Calculated properties

## N at the (11-24)[1-100] symmetric tilt grain boundary in hcp Ru, interstitial impurity, 3.1 impurity atoms per nm²
r2SCAN + Landauer transport results
remark: this method missed its lab check on pure metals' clean boundaries; may not be converged
RA_doped − RA_clean: -0.14 fΩ m²
Sharvin-corrected specific resistance: 0.602 fΩ m²
mean electron reflection probability: 51.5 %
ballistic Landauer conductance per unit area: 0.8548 ×10¹⁵ S/m²